First-principles data

elementary step CH2NH* + * → CH2N* + H* on Ru(10-11)
functional: RPBE//rev-vdW-DF2
activation barrier from the adsorbed reactant: 1.17 eV
energy of the transition state relative to the gas-phase reactant: -0.29 eV

the reaction Ti(CH3NCH2)(N(CH3)2)* → Ti(N(CH3)2)* + CH3NCH2* on N/Ti-terminated TiN(100)
functional: RPBE//rev-vdW-DF2
activation barrier from the adsorbed reactant: 2.06 eV